DFT results

diamond-cubic Ge (Fd-3m, no. 227), substitutional Mn, neutral defect with 3 unpaired electrons
functional: r²SCAN + T-matrix and Boltzmann transport
remark: this method missed its lab check; leaves out scattering by the defect's spin or reorientation
threshold defect concentration (lowering the lattice thermal conductivity at 300 K by 10%): 4.6e+18 cm⁻³
threshold defect concentration (lowering the lattice thermal conductivity at 300 K by 50%): 9.3e+19 cm⁻³